According to rev-vdW-DF2, the dissociation of adsorbed NO into adsorbed N and O on Al/Rh-terminated RhAl(110) (remark: not checked against measurements) has a ΔE of reaction with adsorbates at infinite separation of -2.16 eV. According to r2SCAN+rVV10, the reaction Al-N + NH3 → Al-NH2 + H-N of one molecule with one Al-N bond in a-AlN (for one 1.84 Å Al–N linkage taken as typical, its attacked Al having 4 bonds to N and its outgoing N bridging 4 Al at 85°, 126° and 129° to the linkage) (remark: this method missed its lab check on reaction energies; a learned potential made the glass; other bonds change too; the search is unsure in glasses with a metal; the attacked bond doesn't fully break; includes a lasting rearrangement of the glass) has a reaction energy relative to the gas-phase molecule and the pristine glass (negative = exothermic) of 1.93 eV. At the RPBE//r2SCAN+rVV10 level, the etch step H(g) → H (on the site's own Si), with the surface's Ge-Si parted (the first reaction of H• near the Si-Ge dimer bond of (*Ge)(*GeH)(*Si)SiH) on Si₀.₅Ge₀.₅(100) (2×1) reconstruction with one H on each atom of the dimers (four-coordinate silicon site, initial bond distances 1.49 Å to hydrogen, 2.36 Å to silicon, 2.40 and 2.45 Å to germanium, 1.22 nm² cell) (remark: not checked against measurements; one random arrangement of the alloy) shows an E(product) − E(separated reactants) of -1.01 eV. According to optB88-vdW//rev-vdW-DF2, cyclo[C(CH₂CH₃)(O)CCCHCH]* → cyclo[C(CH₂CH₃)(O)CCCCH]* + H* on Ru(101̄5) (remark: not checked against measurements) has a ΔE of reaction with adsorbates at infinite separation of 0.12 eV. According to rev-vdW-DF2//r2SCAN+rVV10, the reaction N-H* + MoOF4 → N-MoOF3* + HF on OH- and NH-terminated β-Si₃N₄(0001) (6.0 OH/nm², 6.0 NH/nm²) (1.50 nm² surface unit cell) (remark: not checked against measurements; other bonds change too; the slab has a lower form) has an overall energy change of reaction from isolated reactants to isolated products of 0.22 eV. According to optB88-vdW//rev-vdW-DF2, CH₃CH₂CH₃_ad → CH₃CH₂CH₂_ad + H_ad on the (010) facet of ScSi terminated by both Sc and Si (axis lengths c < a < b) (remark: not checked against measurements; the program warned about an electronic state) has a ΔE of reaction with adsorbates at infinite separation of -0.05 eV. According to r2SCAN+rVV10//rev-vdW-DF2, cleavage of hydrogen from surface-bound CH₂CN, with CHCN and H both staying adsorbed, on CoSi₂(111) terminated by silicon (remark: not checked against measurements) has a ΔE of reaction with adsorbates at infinite separation of 0.08 eV. According to RPBE//rev-vdW-DF2, the O-transfer step from adsorbed CHCO to the Rh(211) surface, CHCO* → CHC* + O* (remark: not checked against measurements) has a ΔE of reaction with adsorbates at infinite separation of -0.39 eV. According to RPBE//rev-vdW-DF2, the reaction Mo(NH3)F5* → Mo(NH3)F4* + F* on Mo/N-terminated β-Mo2N(001) (remark: this method puts whole depositions too far uphill) has a ΔE of reaction with adsorbates at infinite separation of -2.00 eV. At the optB88-vdW//rev-vdW-DF2 level, the reaction Ta(CH3)2* + H* → Ta(CH3)* + CH4* on N-terminated ε-TaN(10-11) (remark: this method puts whole depositions too far uphill) shows a ΔE of reaction with adsorbates at infinite separation of 0.94 eV. According to rev-vdW-DF2//r2SCAN+rVV10, the reaction Ru(PhEt)(Et-chd) → C16H21Ru* + H* (by C-H scission; Ru(PhEt)(Et-chd) = (1-ethyl-1,4-cyclohexadiene)(ethylbenzene)ruthenium) on amorphous WO₃ with 4.1 OH/nm² (model of the native oxide on W) (1.46 nm² surface unit cell) (remark: not checked against measurements; one patch of a glass that a learned potential made; the path runs on past a lower product) has a final-state energy with products adsorbed, relative to reactants at infinite separation of 0.21 eV. At the RPBE//rev-vdW-DF2 level, the surface reaction BH₂OC(CH₃)(CHC(CH₃)(O))_ads → acac_ads + BH₂_ads on Co(0001) (acac: acetylacetonate) (remark: not checked against measurements) shows a ΔE of reaction with adsorbates at infinite separation of 0.19 eV. According to rev-vdW-DF2//r2SCAN+rVV10, the reaction HfCp2Me2 → Hf(C5H5)2Me* + Me* (HfCp2Me2 = bis(cyclopentadienyl)dimethylhafnium) at a full inhibitor layer of bis(dimethylamino)dimethylsilane (bound by SiMe2(NMe2)2 → SiC4H12N* + C2H6N*; 1.3 per nm²), less one molecule per cell, on bare W(110) surface (1.48 nm² surface unit cell) (remark: not checked against measurements) has a final-state energy with products adsorbed, relative to reactants at infinite separation of -1.07 eV. At the r2SCAN+rVV10 level, the reaction Cl* + H* → HCl(g) (recombinative desorption) at the two atoms of one dimer (Ge-Cl and Ge-H) on Cl/Ge(001)-(2×1), Cl-covered everywhere but the reaction site (surface cell area 2.56 nm²) (remark: not checked against measurements) shows an overall reaction energy, products separated of 1.97 eV, an energy of reaction to the adsorbed products (desorption not included) of 1.47 eV and an energy needed to release the adsorbed product into the gas phase of 0.50 eV. At the r2SCAN+rVV10 level, the reaction OH* + Hacac → acac* + H2O (Hacac = acetylacetone (enol)) on O-covered TiN(111) (1 ML O in the sites the next N layer would occupy), 1/3 of the O carrying H (0.93 nm² surface unit cell) (remark: not checked against measurements) shows a final-state energy with products adsorbed, relative to reactants at infinite separation of -0.01 eV, an overall energy change of reaction from isolated reactants to isolated products of 0.83 eV and an energy cost of desorbing the volatile by-product of 0.84 eV. At the RPBE//rev-vdW-DF2 level, the H-transfer step from adsorbed SiHCl to the Mo(321) surface, SiHCl* → SiCl* + H* (remark: not checked against measurements) shows a ΔE of reaction with adsorbates at infinite separation of -0.56 eV. According to rev-vdW-DF2//r2SCAN+rVV10, the reaction 2 Bi (top layer) → Bi2(g) + a dimer vacancy (desorption of a group V dimer) at the two atoms of one dimer (bare Bi and bare Bi) on 2×1-reconstructed clean Si(001) (surface cell area 2.36 nm²) (remark: not checked against measurements; its electronic state is in doubt) has an overall reaction energy, products separated of 5.10 eV. At the rev-vdW-DF2 level, cleavage of hydrogen from surface-bound N(CH₃)₂, with CH₃NCH₂ and H both staying adsorbed, on TaSi₂(101̄2) terminated by silicon (remark: not checked against measurements) shows a ΔE of reaction with adsorbates at infinite separation of 0.21 eV. At the optB88-vdW//rev-vdW-DF2 level, SiF₂CH₃* → CH₃* + SiF₂* on Ni-terminated δ-Ni₂Si(100) (b < a < c) (remark: not checked against measurements) shows a ΔE of reaction with adsorbates at infinite separation of 0.34 eV. At the rev-vdW-DF2 level, the I-transfer step from adsorbed CH₃CH₂I to the Ir(111) surface, CH₃CH₂I* → C₂H₅* + I* (remark: not checked against measurements) shows a ΔE of reaction with adsorbates at infinite separation of -1.28 eV. According to optB88-vdW//rev-vdW-DF2, the fragmentation of surface-bound Al(CH₃CH(CH₃)O)(C₂H₅) into Al(C₂H₅) and CH₃CH(CH₃)O adsorbates on the aluminum-terminated (110) facet of Al₃Ti (remark: this method puts whole depositions too far uphill) has a ΔE of reaction with adsorbates at infinite separation of 0.43 eV. At the RPBE//r2SCAN+rVV10 level, the reaction SiH2(g) → SiH2* (addition to dangling bonds; one Si atom bonds to the bare site) at a bare Si atom at a step's edge on otherwise H-covered 4H-SiC(000-1) with bilayer steps (a neighbouring Si bears H, 2.62 nm² cell) (remark: not checked against measurements; a structure isn't fully relaxed) shows an energy of the product relative to the separated reactants of -2.04 eV. According to rev-vdW-DF2, the dissociation of Ir(cyclo[CCHCHCHCH])* into Ir* and cyclo[CCHCHCHCH]* on the Al/Ir-terminated IrAl(110) surface (remark: this method puts whole depositions too far uphill) has a ΔE of reaction with adsorbates at infinite separation of 1.21 eV. According to optB88-vdW//r2SCAN+rVV10, the reaction O-H* + MoF6 → O-MoF5* + HF at a full inhibitor layer of butylphosphonic acid (bound by BuPO3H2 + OH* → PC4H10O3* + H2O; 3.4 per nm²), less one molecule per cell, on amorphous SiO2 with 4.1 OH per nm² (1.45 nm² cell) (remark: not checked against measurements; one patch of a glass that a learned potential made; the slab has a lower form) has a final-state energy with products adsorbed, relative to reactants at infinite separation of -0.24 eV. At the rev-vdW-DF2 on r2SCAN+rVV10 geometries level, the reaction Si-O + H2O → Si-OH + H-O of one molecule with one Si-O bond in H-free amorphous silicon oxycarbide with 9 at.% C (Si₄₂C₁₀O₆₄ model) (single reaction site picked for a low TS: breaking bond 1.67 Å, first shell of attacked Si 4 O, first shell of leaving O 2 Si, angle at leaving atom 133°) (remark: the same calculation in r2SCAN+rVV10 missed its lab check on reaction energies; the glass is a bond-switching model) shows a reaction energy relative to the gas-phase molecule and the pristine glass (negative = exothermic) of -1.18 eV. At the HSE06-D3(BJ)//r2SCAN+rVV10 level, the reaction H* + H* → H2(g) (recombinative desorption) at the two atoms of one dimer (Si-H and Si-H) on otherwise clean Si(001)-2×1 with an in-plane strain of +3.0% (surface cell area 2.51 nm²) (remark: not checked against measurements) shows an overall reaction energy, products separated of 2.11 eV, an energy of reaction to the adsorbed products (desorption not included) of 2.03 eV and an energy needed to release the adsorbed product into the gas phase of 0.08 eV. At the rev-vdW-DF2//r2SCAN+rVV10 level, the reaction Ru(tmm)(CO)3 → C7H5O3Ru* + H* (by C-H scission, and then H2O leaves to the gas; Ru(tmm)(CO)3 = tricarbonyl(trimethylenemethane)ruthenium) at a full inhibitor layer of acetylacetone (enol) (bound by Hacac + OH* → C5H7O2* + H2O; 2.8 per nm²), less one molecule per cell, on model of the native oxide film on cobalt, wurtzite CoO(0001) with bridging OH at a surface density of 5.7 nm⁻² (1.40 nm² surface unit cell) (remark: not checked against measurements; other bonds change too; this method nearly closes the oxide's gap) shows a final-state energy with products adsorbed, relative to reactants at infinite separation of 0.03 eV and an overall energy change of reaction from isolated reactants to isolated products of 0.75 eV. According to optB88-vdW//r2SCAN+rVV10, the reaction HfCl4 → HfCl2* + Cl* + Cl* (in which further bonds part too) on bare Ta(110) surface (1.23 nm² surface unit cell) (remark: not checked against measurements; other bonds change too) has an energy of the adsorbed products relative to the separated reactants, with surface annealing of -2.93 eV. According to ωB97M-V//r2SCAN+rVV10, the reaction O-H* + O-HfBr3* → (O)2HfBr2* + HBr (later ligand exchange; following O-H* + HfBr4 → O-HfBr3* + HBr; the grafted Hf is bonded to two O and one OH of the surface) on hydroxylated monoclinic HfO2(-111), with 2.3 terminal OH and 2.3 bridging OH per nm² (1.31 nm² cell) (remark: not checked against measurements) has a ΔEr at the best site identified, products at infinite separation of 2.03 eV. According to HSE06-D3(BJ)//r2SCAN+rVV10, the etch step *InF4 + *O + HF(g) + HF(g) → *InF4-F + *O-H + HF(g) (HF splitting its H-F bond over InF4 and O, with a second HF as the proton's relay) on In₂O₃(111) (bixbyite, Ia-3, fluorinated surface, 10.1 F/nm²) (surface unit cell of 1.78 nm²) (remark: not checked against measurements; the surface has many forms, and lower ones may exist) has a ΔEr from isolated reactants to desorbed products of -0.70 eV, an energy of the adsorbed product state with respect to the separated reactants of -1.50 eV and an energy of the desorbed gaseous product relative to its adsorbed state of 0.81 eV. According to optB88-vdW//rev-vdW-DF2, the reaction cyclo[C(CH2CH3)(Si)CHCHCHCH]* → (EtCp)* + Si* on Ni/Si-terminated NiSi(111) (remark: not checked against measurements) has a ΔE of reaction with adsorbates at infinite separation of -0.74 eV. According to RPBE//rev-vdW-DF2, Hf(NH₂)Cl₃(ads) → Hf(NH)Cl₃(ads) + H(ads) on HfN(100) with mixed Hf/N termination (remark: this method puts whole depositions too far uphill; the program warned about an electronic state) has a ΔE of reaction with adsorbates at infinite separation of -0.37 eV.